LiAg3Sr4As4 in I-42m, no. 121 was studied in HSE, where its enthalpy of mixing ΔH_mix from the P4/nmm end members LiSrAs and AgSrAs equals -6.365 meV atom⁻¹.